Task: estimate the r²SCAN result for half-Heusler NbCoSb(100) (outermost layer NbSb, subsurface Co and, on the other side, outermost layer Co, subsurface NbSb).
Answer: mean specific surface energy 1.59 J/m² and mean direction-averaged surface stress (tensile positive) 0.1 N/m

Q: What does r²SCAN give for TaMnRuRh(100) (space group No. 216) (outermost layer RuRh, subsurface TaMn)?
A: The vacuum work function is 4.20 eV.

Task: estimate the r2SCAN+rVV10 result for USb2O6(101) (space group No. 12) (outermost layer O (out of SbO2), subsurface O, SbO (out of SbO2) and U, from the bulk band edges).
Answer: EA 4.84 eV

Q: What does r²SCAN give for a neutral iron vacancy in D019 Fe3Ga (space group No. 194) (iron-rich environment)?
A: The formation energy E_f is 1.36 eV.

Q: What does r²SCAN give for a substitutionally disordered alloy of (BixSb1−x)2MgO6 (x = 0.75) (space group No. 136)?
A: The mixing energy is 5.2 meV atom⁻¹, the alloy interaction parameter is 0.125 eV per shared site, the crystal density is 7.40 g/cc and the (V − V_Vegard)/V_Vegard is 0.0 %.

Q: What does r2SCAN with HSE06 band edges give for O vacancy in In3PO4 (space group P63) (site 2b at 1/3 2/3 0.19, in the growth that favours it most) (remark: further charges may be stable)?
A: The energy of formation for net charge 0 with the electron chemical potential at the VBM is 1.30 eV.

Task: estimate the r²SCAN result for A15 V3Ge(110) (outermost layer a half-occupied layer of Ge, subsurface V).
Answer: E_surf 2.37 J/m²

Task: estimate the HSE06 result for the (001) surface of SrCaZn2F8 (space group I-4) (ending in 2 F over SrZn, from the bulk band edges).
Answer: EA 2.36 eV